DFT results

## AlCuPt2 (No. 47)
DFT-r2SCAN results
resistivity ρ at 300 K: 4 μΩ-cm